Calculated properties

The recoil ejection of O from the surface of initially bare Cu(111), then modified (added O: 9.1 per nm²) (kick along the outward normal to the O atom, which has 4 O-Cu bonds to the surface and lies 1.45 Å below the highest atom, 0.66 nm² cell at 0 K, one trajectory after a recoil of 7.426 eV) was studied in r2SCAN molecular dynamics, where its m(O) within the atomic spheres at t = 5.8 fs equals 0.00 μ_B, its m(O) within the atomic spheres at t = 12.15 fs equals 0.00 μ_B, its m(O) within the atomic spheres at t = 18.14 fs equals 0.73 μ_B, its m(O) within the atomic spheres at t = 26.28 fs equals 0.96 μ_B, its m(O) within the atomic spheres at t = 35.59 fs equals 1.13 μ_B and its m(O) within the atomic spheres at t = 46.14 fs equals 1.25 μ_B.
The recoil ejection of O from the surface of bare wurtzite ZnO(10-10) (kick along the outward normal to the O atom, which has 4 O-Zn bonds to the surface and lies 0.99 Å below the highest atom, 1.34 nm² cell at 0 K, one trajectory after a recoil of 8.016 eV) was studied in r2SCAN molecular dynamics, where its m(O) within the atomic spheres at t = 57.2 fs equals 1.36 μ_B and its m(O) within the atomic spheres at t = 74.89 fs equals 1.47 μ_B.